DFT results

compound	symmetry	system	theory	remark	result
Hf₃TiO₈	P4/mmm, #123	fixed Hf₃ZrO₈ cell	DFT (PBEsol)	doubtful	mean electron mass 1.59 m_e
Pb₃ZrSn₂O₉	Cmmm, #65	-	SevenNet-0 (machine-learned potential)	without LO-TO splitting	top optical phonon 759 cm-1
Hf3NbSe8	Pm-3m	at 4.5 GPa	DFT (PBEsol)	-	volume 21.3 Å³/atom
SrPbPBr	Pmm2	-	DFT (PBEsol)	-	volume 40.0 Å³/atom
AlBN2	P-62m	-	DFT (LDA)	-	calculated smallest direct gap 2.583 eV
Re₂O₄Cl₅	P1, #1	+0.75% biaxial strain parallel to (001)	r2SCAN+rVV10	doubtful	mean electron mass 4.35 m_e
La₂MoN₂O₂	P6̄m2, #187	10 GPa	HSE06+D3(BJ)	-	largest spin moment on one atom 0.856 μB
YAlN₂	R3̄m, #166	-	MACE-MPA-0 (machine-learned potential)	-	elastic constant C44 102.0 GPa
Hf₂TiSiO₈	I4̄m2, #119	-	MACE-MPA-0+D3(BJ) (machine-learned potential)	-	energy of formation -3.41 eV/atom
Ba₈P₄OH₂	I4/mmm, #139	-	BLYP	-	calculated smallest direct gap 0.658 eV
PbSnSTe	Pmmn, #59	+2.4% [001] uniaxial strain	DFT (PBE)	-	mean transverse strain -0.628 %
Pb₃CGe₂	I4̄m2, #119	-	vdW-DF-cx	-	energy of formation 0.82 eV/atom
Ta₂Nb₂C₂TeS	Pmm2, #25	+3% [010] uniaxial strain	DFT (PBE)	-	lattice constant a 3.100 Å; lattice constant b 3.332 Å; lattice constant c 11.69 Å; density 10.06 g/cm³; mean distance to the nearest neighbour 2.396 Å; shortest distance from C to its first shell of neighbours 2.244 Å
TaNbO4	Cmmm	at 6 GPa	DFT (PBEsol)	-	volume 11.4 Å³/atom
GeSi₅N₈	Pm, #6	-1.5% [010] uniaxial strain	GFN1-xTB (tight binding)	-	calculated smallest direct gap 4.063 eV
Cd5ZnS3Se3	P3m1	-1% biaxial strain in the (0001) plane	DFT (LDA)	-	calculated band gap 0.49 eV